We ran r2SCAN molecular dynamics on one impact of a neutral 25 eV Kr atom on fluorinated (-111)-oriented surface of monoclinic-phase HfO2 with fluorine at 18.3 atoms per square nanometre (incident along the normal, aimed at a point 0.1 Å from the highest Hf atom, on a line that passes 0.54 Å from F 1.8 Å above the top and 0.10 Å from Hf at the top, slab at 0 K, depths below the host's highest atom, negative above it) (remark: one trajectory, not a mean) and found that its ΔE_pot at 91.4 fs is 10.68 eV, its ΔE_pot at 125.5 fs is 14.27 eV, its ΔE_pot at 156.8 fs is 13.84 eV, its ΔE_pot at 210.2 fs is 10.37 eV, its ΔE_pot at 237.2 fs is 10.77 eV and its ΔE_pot at 279.2 fs is 9.29 eV.